First-principles data

At the DFT-PBEsol level, Cs2LiYI6 (Fm-3m) shows an E_f of -1.66 eV per atom.
At the DFT-PBEsol level, Sc2InGaN4 (R-3m) shows a Debye temperature from elastic wave velocities of 597.9 K.
According to DFT (LDA), GePb2C2Sn (I-4m2) has a lowest q = 0 optical phonon frequency ν_opt (minus sign if imaginary) of 36.59 cm-1.
According to DFT-PBEsol, Cs3TaO2S2 (Imm2) (under 1 GPa) has a lowest q = 0 optical phonon frequency ν_opt (minus sign if imaginary) of -76.61 cm-1, an average ε_∞ of 3.351 and a zero-frequency electronic refractive index (directional average) of 1.831.